SrCa2Al [P4/mmm], neutral Sr-on-Ca antisite, 32-atom cell by GGA-PBEsol → electronic density of states near the Fermi level (within about 0.4 eV) 0.948 states/eV per atom
MnGaGe [P4/nmm], substitutional Hg on the Ga site (HgGa), 1 in 8 by r²SCAN → unit cell dimension a 4.099 Å, c 5.920 Å, mean dopant–neighbour distance over the 9 closest atoms 2.840 Å, volumetric strain based on volume per atom 3.616 %
SrCaAs2P4 [P1] by r²SCAN → effective mass of electrons 0.35 m_e
Ta$_2$Nb$_2$Ru [I4/mmm], (101) surface plane, 9.4 Å film by HISS → electron work function 3.38 eV
Pt$_6$Te$_7$I [Pm], middle pair by GGA-PBEsol → electronic density of states near the Fermi level (within about 0.4 eV) 0.389 states/eV per atom, binding energy E$_b$ of the defect pair (negative for attraction) 0.015 eV
Sr2PdCuAs2 [P-6m2] by GGA-PBEsol → elastic constant C$_{33}$ 90.40 GPa, elastic constant C$_{44}$ 33.16 GPa, ν (Hill average) 0.269, longitudinal sound velocity v$_l$ (polycrystalline) 4.403 km s⁻¹, transverse elastic wave velocity in the polycrystal 2.475 km s⁻¹, Debye temperature derived from elastic moduli 290.7 K
Zr$_2$InSn [P4/mmm], neutral Sn vacancy defect (VSn), 32-atom cell, from the pure elements by GGA-PBEsol → defect formation enthalpy ΔH$_f$ 2.61 eV
FePtCu [Imm2], (100) surface plane, 5.4 Å film by HSE (remark: doubtful) → spin polarisation near the Fermi level -21.11 %
Al4Ti3C6 [R-3m] by PBEsol+DMFT → max. long-lived d moment (PM state) 0.000 μB, largest unscreened (instantaneous) d-shell local moment 1.488 μB
Cu$_2$CoSiO$_5$ [C2/m], substitutional In on the Co site (InCo), 1 in 4 by LDA+U → net μ$_{spin}$ per cell 16 μB, highest spin moment of any atom 2.715 μB
MgCd$_3$S$_3$Se [Cm], (010) surface plane, 6.2 Å film by HSE → E$_{vac}$ − E$_{VBM}$ 6.50 eV
Sc$_2$Pd$_3$Al [P$\bar{3}$m1], substitutional Cd on the Al site (CdAl), 1 in 8 by HSE → ΔE$_{sub}$ 0.68 eV
UCo$_3$ [C2/m], substitutional Ni on the Co site (NiCo) (site 1 of 3), 1 in 27 by GGA-PBEsol → ΔE$_{sub}$ 0.00 eV
LuPtP [P$\bar{6}$m2], (11$\bar{2}$0) surface plane, 6.1 Å film by GGA-PBEsol → electronic density of states near the Fermi level (within about 0.2 eV) 0.358 states/eV per atom
TeAsCl [P3m1] by LDA → effective mass of electrons 0.18 m_e
CsKH$_2$Br$_4$ [I422] by GGA-PBEsol → static dielectric constant κ 10.0
β-ZrSi by r²SCAN → electronic density of states near the Fermi level (within about 0.4 eV) 0.320 states/eV per atom
Cu$_2$ZnSiS$_4$ [Pc], substitutional Sb on the Si site (SbSi), 1 in 4 by PET-OMat-S (machine-learned potential) → ΔE$_{sub}$ 2.31 eV
güggenite (MgCu$_2$O$_3$), substitutional Bi on the Mg site (BiMg), 1 in 8 by r²SCAN → unit cell dimension a 4.062 Å, unit-cell parameter b 9.476 Å, c 3.241 Å, mean dopant–neighbour distance over the 6 closest atoms 2.356 Å, volumetric strain based on volume per atom 4.381 %
Al8N7P [Cm], As substituting for N (site 1 of 7), 1 in 14 by HSE → theoretical largest gap near E$_F$ 1.249 eV, theoretical energy gap between occupied and unoccupied states 1.249 eV
L12 Pt3Sn [Pm-3m], In substituting for Pt, 1 in 24 by r²SCAN → ΔE$_{sub}$ 0.74 eV
Tl₂PtCl₅Br [I4mm], (1 0 0) slab, 10.4 Å thick film by HISS → theoretical band-gap energy 3.34 eV
Cu2Te [C2/m], neutral Cu interstitial, 24-atom cell by r2SCAN+D3(BJ) → largest displacement of a host atom 0.065 Å
MgLa$_2$Pd$_3$As$_4$ [P$\bar{4}$m2], neutral Pd vacancy defect (VPd) (4-fold site), 40-atom cell by r²SCAN → average outward displacement of the defect's nearest neighbors -0.014 Å, largest displacement of a host atom 0.020 Å